DFT results

DFT-r2SCAN run on diamond cubic Si (space group Fd-3m), C on Si's site next to interstitial O, charge 0, Cs symmetry finished: O–Si separation averaged over 2 neighbours of the defect's oxygen atom (64-site supercell, single-k-point sampling) = 1.618 Å, C–Si separation averaged over 4 neighbours of the defect's carbon atom (64-site supercell, single-k-point sampling) = 2.004 Å, total spin moment m_spin = 0 μB